Compound & Case & Method & Remark & O 1s core-level shift (CLS) from the mean O binding energy in the pristine film [eV] \\
\hline
amorphous In-Zn oxide (In:Zn = 1:3) & O atom (neighbours Zn at 1.94 Å (which has 4 O), Zn at 1.96 Å (3 O), Zn at 2.16 Å (5 O), In at 2.27 Å (6 O); 2.52 Å from the defect) at an O vacancy (charge +2; the missing O was bonded to 1 In and 3 Zn; nearest metals Zn at 2.1 Å, In at 2.2 Å, Zn at 2.3 Å, Zn at 2.4 Å and In at 3.4 Å) & r²SCAN ΔSCF & not checked against measurements; a learned potential made the glass; includes a lasting rearrangement of the glass; without the cell's charged background, about 0.2 eV higher per unit of positive charge & 0.08 \\